DFT results

Within DFT-LDA, GeSiO4 [Cmmm] is found to have a heat of formation of -2.51 eV/atom.